When the BAl2P2As (100) surface (space group Imm2, No. 44) (d_slab = 7.3 Å) is calculated with SCAN, the conduction band minimum below the vacuum level is 4.57 eV.
We ran LDA on the In2AlP3 (100) surface (space group I-4m2, No. 119) (d_slab = 6.1 Å) and found that its conduction band minimum below the vacuum level is 5.07 eV.
When a neutral Mo-site vacancy (VMo) (site 3 of 3) in ordered W0.25Mo0.75SSe (space group P3m1, No. 156) (periodic cell with 36 atoms) is calculated with PBE+D3(BJ) (remark: doubtful), the total spin moment ms of the cell is 0.201 Bohr magnetons and the maximum site-projected spin moment is 0.068 Bohr magnetons.
We ran MACE-MPA-0 (machine-learned potential) on a neutral Y-site vacancy (VY) in rock-salt YBi (Y-rich limit, 32-atom supercell) and found that its defect formation enthalpy ΔHf is 3.51 eV.